B2 IrAl
functional: GGA-PBEsol
remark: without LO-TO splitting
ω<sub>max</sub>(Γ): 292 1/cm